Calculated properties

LiPrS2 (space group R-3m, #166) | DFT-PBEsol (remark: doubtful: the cells may be in different spin or electronic states, so their differences needn't come from the stated change) | DOS near E_F (about ±0.2 eV): 1.613 states/eV per atom | Fermi-surface average of v_F: 0.607 10⁵ m/s
Ru8Ag (space group I4/mmm, #139) | DFT (r2SCAN) | DOS near E_F (about ±0.2 eV): 0.852 states/eV per atom
CrVHfN3 (space group P3m1, #156) | SOGGA11 | DOS near E_F (about ±0.2 eV): 0.502 states/eV per atom | spin polarization ratio near the Fermi energy: 1.50 % | largest atomic spin magnetic moment: 2.231 μ_B
In3Ag2Co2Sb3 (space group P3m1, #156), at 2 gigapascals | OFR2 | DOS near E_F (about ±0.2 eV): 0.509 states/eV per atom
RuP (space group Pnma), at 4 GPa | DFT (r2SCAN) | DOS near E_F (about ±0.2 eV): 0.512 states/eV per atom
Ga4BN4Sb (space group R3m, #160) | DFT-PBEsol | DOS near E_F (about ±0.2 eV): 0.094 states/eV per atom
NiPd4In (space group Cmmm), at 6 GPa | DFT (r2SCAN) | DOS near E_F (about ±0.2 eV): 0.653 states/eV per atom | spin polarization ratio near the Fermi energy: -46.60 % | largest atomic spin magnetic moment: 0.814 μ_B
Cd4SSe2Te (space group P4/mmm, #123), at 1.5 gigapascals | DFT (r2SCAN) | DOS near E_F (about ±0.2 eV): 0.093 states/eV per atom